Simulation summary

When AlCuC<sub>2</sub>O<sub>6</sub> (space group R-3) (under biaxial strain of +1.5% in the (0001) plane, other dimensions fixed) is calculated with HSE03, the computed energy gap is 3.29 eV.

We ran PET-MAD-S 1.6 (machine-learned potential) on cubic perovskite RbMgF3 (space group Pm-3m) and found that its polycrystalline shear modulus in the Voigt-Reuss-Hill approximation is 50.08 GPa, its isotropic Young's modulus in the Voigt–Reuss–Hill (VRH) scheme is 121.9 GPa, its elastic stiffness c11 is 131.6 GPa, its elastic stiffness c12 is 41.80 GPa, its elastic stiffness c44 is 53.85 GPa and its VRH Poisson's ratio is 0.217.